DFT results

compound & space group & case & method & result \\
\hline
SrYCuSe3 & Cmcm & - & HSE06 & enthalpy of formation -1.79 eV/atom \\
GaScAl3N5 & P1 & - & PET-MAD-S 1.6 (machine-learned potential) & volume 11.4 Å^3/atom \\
Mg2Zn3CdSe4Te2 & Cm & - & HSE06 & average distance from Zn to its 4 nearest neighbors 2.540 angstrom; average distance from Cd to its 4 nearest neighbors 2.696 angstrom \\
Ti3MoRu2 & P4/mmm & - & PBEsol & calculated E_g 0.00 eV \\
BaSr2Sb2 & P-3m1 & - & vdW-DF3-opt1 & bulk modulus B 30 GPa \\
WN2 (tungsten dinitride) & P-6m2 & (10-10)-plane biaxial strain: +2.4%, cell clamped out of plane & PET-OMAD-S (machine-learned potential) & strain energy per atom 30.25 meV per atom; average in-plane stress (tensile positive) 20.10 GPa \\
In2Ga3As4Sb & Cm & at the lattice parameters of In2Al3As4Sb & MACE-MPA-0 (machine-learned potential) & lowest ω_opt(Γ) (< 0 if imaginary) 47.33 1/cm \\
ZrRuIrSi2 & I-4m2 & - & r²SCAN & theoretical density 9.447 g/cm3; mean nearest-neighbour distance 2.492 angstrom; cell length a 4.020 angstrom; lattice parameter c 9.584 angstrom; mean distance d_avg of the 4 nearest atoms from the Ir site 2.355 angstrom \\